Calculated properties

When Cl substituting for O (site 2 of 3) in NaLi2AsO4 (Pmn21) (1 in 16) is calculated with OFR2, the calculated maximum gap around the Fermi energy is 2.226 eV and the calculated E_LUMO − E_HOMO is 0.731 eV.
We ran r²SCAN+D3(BJ) on a substitutional Si impurity at the B site in GaAlBN₃ (P2₁) (substitution level 1/6) and found that its calculated maximum gap around the Fermi energy is 3.947 eV and its calculated E_LUMO − E_HOMO is 0.000 eV.
We ran r2SCAN on a substitutional Cl impurity at the S site (next to 4 Mg) in Mg₃Cd₃S₂Se₄ (P3m1) (substitution level 1/8) (remark: doubtful: the moment doesn't fit the electron count, so bands are partly filled on this k-mesh) and found that its calculated maximum gap around the Fermi energy is 1.406 eV and its calculated E_LUMO − E_HOMO is 0.000 eV.
When a substitutional Al impurity at the Ge site (next to 2 S and 4 Se) in a sheet of Sn₂Ge₂S₃Se₅ (substitution level 1/4) is calculated with HSE06, the calculated maximum gap around the Fermi energy is 1.083 eV and the calculated E_LUMO − E_HOMO is 0.000 eV.
When a substitutional Ga impurity at the Cd site in cesium cadmium bromide (Cs₃CdBr₅) (I4/mcm) (substitution level 1/4) is calculated with HSE06, the calculated maximum gap around the Fermi energy is 2.293 eV, the calculated E_LUMO − E_HOMO is 1.111 eV, the net μ_spin per cell is 1 μB and the largest single-site spin moment (m_max) is 0.323 μB.
When a substitutional Ca impurity at the In site in TlSe-type InGaTe₂ (substitution level 1/8) is calculated with HSE06, the calculated maximum gap around the Fermi energy is 0.478 eV and the calculated E_LUMO − E_HOMO is 0.000 eV.
When Fr4AuBr3 (Cmmm) is calculated with r²SCAN+rVV10, the calculated maximum gap around the Fermi energy is 3.350 eV and the calculated E_LUMO − E_HOMO is 3.350 eV.
When Rb2CuAuCl6 (I4/mmm) is calculated with HSE06, the calculated maximum gap around the Fermi energy is 2.252 eV.